Simulation summary

According to HSE06 on r²SCAN+rVV10 geometries, Sc-doped polar orthorhombic HfO$_{2}$ (Pca2₁) with Sc on 6.25% of cation sites and charge-compensating vacancies on 1.56% of O sites (epitaxially strained to the (111) plane of the polar phase at +1% biaxial strain, in its own lowest-energy orientation, single Hf$_{30}$Sc$_{2}$O$_{63}$ SQS) (remark: not checked against measurements) has a relative energy (polar Pca2_1 film = 0) of 0.0 meV per formula unit.

According to PBEsol (partly with r²SCAN force constants) + T-matrix and Boltzmann transport, W replacing Ge (W$_{Ge}$) in rutile germanium dioxide (q = +1, spin 1/2, defects at 1×10²⁶ m⁻³, phonon-electron scattering omitted, mean over crystal directions) (remark: the same calculation in r2SCAN missed its lab check on dopants that give free carriers; the defect's scattering is probably a little low; leaves out scattering by the defect's spin or reorientation) has a k$_{L}$ (T = 300 K, boundary scattering length 20 nm) of 12.1 W m⁻¹ K⁻¹, a k$_{L}$ (T = 300 K, boundary scattering length 100 nm) of 19.8 W m⁻¹ K⁻¹ and a k$_{L}$ (T = 300 K, boundary scattering length 1000 nm) of 28.3 W m⁻¹ K⁻¹.